First-principles data

Fd-3m diamond containing 5.5×10²¹ cm⁻³ of substitutional In (3.12% of all C sites), periodic array of neutral dopants, at the undoped r2SCAN lattice, no spin-orbit coupling by HSE06 on r2SCAN geometries (remark: not checked against measurements; its carriers are neither clearly free nor bound; the valence band edge is ill-defined) => computed mean energy of the In p level in the gap (above the valence band edge) 0.65 eV, computed bottom of the In p level in the gap (above the valence band edge) 0.52 eV, computed top of the In p level in the gap (above the valence band edge) 0.71 eV, filling of the In p level in the gap 100 %, share on In of the In p level in the gap 27 %